First-principles data

## gaseous MnI(CO)3, name: tricarbonyliodomanganese
r2SCAN-D4//ωB97X-D3(BJ) results
remark: not checked against measurements; probably a little low, as the bonds to iodine come out too short
anion vertical detachment energy: 2.57 eV

## NH<sub>3</sub>-facilitated water attack on cluster-modeled SiO<sub>2</sub> (Si(OH)<sub>3</sub>-OSi(OH)<sub>3</sub>) with Si-O bond rupture in an aqueous medium, associative attack at 1 molar etchant, with 3 more water molecules included explicitly
ωB97M-V/SMD//B3LYP-D4 results
remark: this method missed its lab check
gas-phase electronic part of the Gibbs energy barrier at 25 °C: -49.1 kJ/mol
continuum solvation part of the Gibbs energy barrier at 25 °C: 19.1 kJ/mol
zero-point part of the Gibbs energy barrier at 25 °C: 20.5 kJ/mol
thermal enthalpy part of the Gibbs energy barrier at 25 °C: -6.7 kJ/mol
entropic (-TΔS) part of the Gibbs energy barrier at 25 °C: 70.2 kJ/mol

## splitting of chemisorbed SiClOCH<sub>3</sub> into adsorbed SiOCH<sub>3</sub> and a chlorine adatom on Si-terminated TaSi<sub>2</sub>(10-12)
harmonic transition-state theory on rev-vdW-DF2 results
remark: this method missed its lab check on barriers
log10 of the forward rate constant in s⁻¹ (200 °C): 9.2
log10 of the forward rate constant in s⁻¹ (300 °C): 10.0
log10 of the forward rate constant in s⁻¹ (400 °C): 10.5
log10 of the backward rate constant in s⁻¹ (300 °C, per site at unit coverages): 5.8

## first transition state in the aqueous cleavage of the Si-O bond of Si(OH)3-OH by acetic acid, 3 further explicit waters, etchant at 1 mol/L, associative path; at this point: Si-O forms and H transfer
B3LYP-D4/C-PCM results
Si-O distance (bond to the leaving group): 1.666 Å
magnitude of the imaginary frequency: 273 cm-1
Si-O distance (forming bond): 2.009 Å
angle between the forming bond and the bond to the leaving group: 85 degrees